LC-ωPBE-D3(BJ)/SMD//B3LYP-D4 run on aqueous cleavage of the Si-F bond of Si(SiH3)3-F (a cluster model of silicon after a halogen's etch) by HO2⁻ (keeping its O-O bond), 3 further explicit waters, etchant at 1 mol/L, associative path (remark: this method missed its lab check; another of the molecules may react from a side branch more easily) finished: largest free energy barrier at 25 °C measured from the reactants or any preceding minimum = 38.5 kJ/mol, log10 of the per-bond transition state theory rate in s⁻¹ at 25 °C in 1 M etchant = 6.1
r2SCAN-D4/SMD//B3LYP-D4 run on Hf–O bond cleavage by F⁻ in the hafnium silicate cluster model HfF3-OSi(OH)3 in aqueous solution, 3 further explicit waters, etchant at 1 mol/L, a path on which the metal first binds the new group (remark: this method missed its lab check; the metal has fewer neighbors than in many solids, so may react far more easily than its film; the metal may hold too few waters; ωB97M-V's barriers on metals are below measured ones; forms with a further bridge, which can be much lower, were left out) finished: largest free energy barrier at 25 °C measured from the reactants or any preceding minimum = 50.4 kJ/mol, log10 of the per-bond transition state theory rate in s⁻¹ at 25 °C in 1 M etchant = 4.0
PBE0-D3(BJ)/SMD//B3LYP-D4 run on aqueous HF + HCl etch step that breaks the Si-O bond of the SiO2 model cluster Si(OSiH3)(OH)2-OH, 3 further explicit waters, etchant at 1 mol/L, its parts already together, associative path (remark: this method missed its lab check) finished: largest free energy barrier at 25 °C measured from the reactants or any preceding minimum = 60.6 kJ/mol, log10 of the pseudo-first-order Eyring rate constant per bond in s⁻¹ at 25 °C and 1 mol/L preassociated etchant = 2.2
PBE0-D3(BJ)/SMD//B3LYP-D4 run on Si–O bond cleavage in Si(OSiH3)F2-OSiH3 (a cluster model of SiO2) by F⁻ in aqueous solution, 4 further explicit waters, etchant at 1 mol/L, an alternative to the lowest path found, associative path (remark: this method missed its lab check) finished: largest free energy barrier at 25 °C measured from the reactants or any preceding minimum = 48.6 kJ/mol
ωB97M-V/C-PCM//B3LYP-D4 run on aqueous cleavage of the Si-O bond of SiF-O at a corner of the prism Si6O9, on the edge between its two triangles, whose other corners bear H (a cluster model of SiO2) by HF with H3O⁺, 3 further explicit waters, etchant at 1 mol/L, its parts already together, associative path (remark: this method missed its lab check) finished: largest free energy barrier at 25 °C measured from the reactants or any preceding minimum = 72.2 kJ/mol, log10 of the pseudo-first-order Eyring rate constant per bond in s⁻¹ at 25 °C and 1 mol/L preassociated etchant = 0.1
LC-ωPBE-D3(BJ)/SMD//B3LYP-D4 run on the aqueous cleavage of the Si-N bond of Si(NH2)2F-NH2 (a cluster model of silicon nitride) by water (helped by H3PO4), 3 further explicit waters, etchant at 1 mol/L, an alternative to the lowest path found, associative path (remark: this method missed its lab check; ωB97M-V's Si-N barriers are far below those from measured etch rates) finished: largest free energy barrier at 25 °C measured from the reactants or any preceding minimum = 53.2 kJ/mol
r2SCAN-D4/SMD//B3LYP-D4 run on H3PO4-assisted aqueous Si–N bond hydrolysis at SiF2-NH in the cyclic silicon nitride cluster model SiF2NH(SiH2NH), 3 further explicit waters, etchant at 1 mol/L, an alternative to the lowest path found, associative path (remark: this method missed its lab check; ωB97M-V's Si-N barriers are far below those from measured etch rates) finished: largest free energy barrier at 25 °C measured from the reactants or any preceding minimum = 80.2 kJ/mol
ωB97M-V/SMD//B3LYP-D4 run on the aqueous cleavage of the Si-Si bond of Si(SiH3)F2-SiH3 (a cluster model of silicon) by F⁻, 6 further explicit waters, etchant at 1 mol/L, an alternative to the lowest path found, associative path (remark: this method missed its lab check) finished: largest free energy barrier at 25 °C measured from the reactants or any preceding minimum = 62.4 kJ/mol
r2SCAN-D4/SMD//B3LYP-D4 run on the aqueous cleavage of the Si-Si bond of Si(SiH3)3-SiH3 (a cluster model of silicon) by water (helped by H3PO4), 3 further explicit waters, etchant at 1 mol/L, associative path (remark: this method missed its lab check) finished: largest free energy barrier at 25 °C measured from the reactants or any preceding minimum = 164.9 kJ/mol, log10 of the per-bond transition state theory rate in s⁻¹ at 25 °C in 1 M etchant = -16.1
ωB97M-V/C-PCM//B3LYP-D4 run on aqueous cleavage, by acid hydrolysis with H3O⁺, of the Ti-O bond of Ti(OSiH3)2(OH)-OSiH3 in a cluster model of titanium silicate, 3 further explicit waters, etchant at 1 mol/L, hydrolysis (remark: this method missed its lab check; the metal has fewer neighbors than in many solids, so may react far more easily than its film; the metal may hold too few waters; ωB97M-V's barriers on metals are below measured ones; forms with a further bridge, which can be much lower, were left out) finished: largest free energy barrier at 25 °C measured from the reactants or any preceding minimum = 61.4 kJ/mol, log10 of the per-bond transition state theory rate in s⁻¹ at 25 °C in 1 M etchant = 2.0
LC-ωPBE-D3(BJ)/SMD//B3LYP-D4 run on Si cluster model Si(OH)3-SiH2F undergoing Si-Si oxidation by aqueous peroxyacetic acid, 3 further explicit waters, etchant at 1 mol/L, multistep oxidation (remark: this method missed its lab check; a lower path may exist) finished: largest free energy barrier at 25 °C measured from the reactants or any preceding minimum = 71.9 kJ/mol, log10 of the per-bond transition state theory rate in s⁻¹ at 25 °C in 1 M etchant = 0.2
r2SCAN-D4/SMD//B3LYP-D4 run on the aqueous oxidation of the Si-As bond of Si(OH)3-AsH2 (a cluster model of arsenic-doped silicon) by peracetic acid, 3 further explicit waters, etchant at 1 mol/L, a second alternative to the lowest path found, multistep oxidation (remark: this method missed its lab check) finished: largest free energy barrier at 25 °C measured from the reactants or any preceding minimum = 56.1 kJ/mol